Computed values

Crystal  System  Method  Shortest Y–Ge bond length, q = +1 [Å]  Yttrium displacement from the lattice site in the +1 charge state [Å]  Shortest Y–Ge bond length, q = -1 [Å]  Yttrium displacement from the lattice site in the -1 charge state [Å]
Ge  substitutional Y  r²SCAN  2.71  1.18  2.79  1.14